Calculated properties

PET-MAD-S 1.6 (machine-learned potential) gives Sn3Ge2C3 in Cmm2 (remark: doubtful: the cell and its end members may not have kept one structure) an energy relative to the composition-weighted average of Sn3C5 and Sn3Ge5 in their P-43m forms of 62.99 meV atom⁻¹.